DFT results

With r2SCAN meta-GGA, we obtain for Cd₅S₃Te₂ (space group R3m) (remark: without LO-TO splitting) a top zone-centre optical mode of 286 cm-1.
With r2SCAN meta-GGA, we obtain for CdNbPd₂ (space group P4/mmm) (remark: without LO-TO splitting) a top zone-centre optical mode of 217 cm-1.